Computed values

* BaMnS2O8 (space group R-3), neutral H interstitial (H_i), 36-atom simulation cell, with respect to the elemental phases: DFT (PBEsol) E_form 2.63 eV
* Na2MnSnO4 (space group P2/m): HSE06 hybrid DFT N(E) within ~0.4 eV of EF 0.001 states/eV per atom, maximum atom-resolved spin moment 4.406 μB
* In6P2As3Sb (space group P-4m2), neutral Sb-on-As antisite (SbAs) (site 2 of 2), 24-atom simulation cell: DFT-LDA theoretical energy gap between occupied and unoccupied states 0.000 eV
* dicobalt boride (space group I4/mcm), (100) slab, 7.4 Å thick: PBEsol+DMFT largest lasting magnetic moment of any d shell in the paramagnetic regime 1.060 μB, largest unscreened (instantaneous) d-shell local moment 1.644 μB, quasiparticle mass enhancement factor m*/mb 2.475
* MgV5Ru6 (space group Immm), (001) slab, 18.9 Å thick: HSE06 hybrid DFT theoretical E_gap 0.00 eV
* Ag4Cu3Al (space group R3m), (11-20) slab, 4.2 Å thick: SG4 N(E) within ~0.2 eV of EF 0.445 states/eV per atom
* CaMgAuIn (space group Cmc21), (110) slab, 8.2 Å thick: TM work function 3.95 eV
* Na3CoO2 (space group P42/mnm), Li replacing Na (LiNa) (11-fold site), 1 of 24 replaced: HSE06 hybrid DFT theoretical widest DOS gap near the Fermi level EF 2.377 eV, theoretical energy gap between occupied and unoccupied states 2.377 eV, net magnetic moment of the simulation cell (spin only) 16 μB, maximum atom-resolved spin moment 1.883 μB